r2SCAN run on Mg₂MoO₄(SeO₃) [P2₁] finished: elastic stiffness constant C11 = 117 GPa, elastic stiffness constant C12 = 33.6 GPa, elastic stiffness constant C13 = 47.1 GPa, elastic stiffness constant C22 = 59.1 GPa, elastic stiffness constant C23 = 40.6 GPa, elastic stiffness constant C33 = 120 GPa
r2SCAN run on CaAg2TiS4 [I-42m] finished: elastic stiffness constant C11 = 75.4 GPa, elastic stiffness constant C12 = 57.2 GPa, elastic stiffness constant C13 = 48.5 GPa, elastic stiffness constant C33 = 48.3 GPa, elastic stiffness constant C44 = 12.3 GPa, elastic stiffness constant C66 = 6.5 GPa
r2SCAN run on α-eucryptite (LiAlSiO₄) finished: elastic stiffness constant C11 = 163 GPa, elastic stiffness constant C12 = 76.8 GPa, elastic stiffness constant C13 = 47.8 GPa, elastic stiffness constant C33 = 221 GPa, elastic stiffness constant C44 = 45.9 GPa, elastic stiffness constant C14 = 0.3 GPa
r2SCAN run on Hf₂ZrNi₄Sb₄ [I4̄2m] finished: elastic stiffness constant C11 = 225 GPa, elastic stiffness constant C12 = 71.6 GPa, elastic stiffness constant C13 = 69.4 GPa, elastic stiffness constant C33 = 217 GPa, elastic stiffness constant C44 = 66.2 GPa, elastic stiffness constant C66 = 70.9 GPa
r2SCAN run on matteuccite (NaHSO₄·H₂O) finished: elastic stiffness constant C46 = -1.6 GPa
r²SCAN+rVV10 and r²SCAN run on MgSnAsP [Cc] finished: elastic stiffness constant C11 = 99.0 GPa, elastic stiffness constant C12 = 30.9 GPa, elastic stiffness constant C13 = 49.3 GPa, elastic stiffness constant C22 = 98.9 GPa, elastic stiffness constant C23 = 49.4 GPa, elastic stiffness constant C33 = 79.7 GPa
r2SCAN run on Y4O(NO3)(OH)9 [P21] finished: elastic stiffness constant C11 = 137 GPa, elastic stiffness constant C12 = 47.5 GPa, elastic stiffness constant C13 = 48.0 GPa, elastic stiffness constant C22 = 115 GPa, elastic stiffness constant C23 = 44.2 GPa, elastic stiffness constant C33 = 107 GPa
r2SCAN run on Cu₂BeSiS₄ [I4̄2m] finished: elastic stiffness constant C11 = 133 GPa, elastic stiffness constant C12 = 74.6 GPa, elastic stiffness constant C13 = 74.3 GPa, elastic stiffness constant C33 = 137 GPa, elastic stiffness constant C44 = 59.9 GPa, elastic stiffness constant C66 = 60.4 GPa
r2SCAN run on Mg₂ZnO₃ [Cc] finished: elastic stiffness constant C11 = 219 GPa, elastic stiffness constant C12 = 99.8 GPa, elastic stiffness constant C13 = 80.5 GPa, elastic stiffness constant C22 = 219 GPa, elastic stiffness constant C23 = 80.0 GPa, elastic stiffness constant C33 = 240 GPa
r²SCAN+rVV10 and r²SCAN run on ZnInAlSe₄ [I4̄] finished: elastic stiffness constant C16 = 1.5 GPa
r²SCAN and HSE06 run on AgCrTeO₆ [Cc] finished: elastic stiffness constant C44 = 28.2 GPa, elastic stiffness constant C55 = 26.5 GPa, elastic stiffness constant C66 = 48.7 GPa, elastic stiffness constant C15 = 9.9 GPa, elastic stiffness constant C25 = 1.2 GPa, elastic stiffness constant C35 = 9.5 GPa
r²SCAN+rVV10 and r²SCAN run on Ag₂HgGeTe₃S [Cm] finished: elastic stiffness constant C46 = -0.8 GPa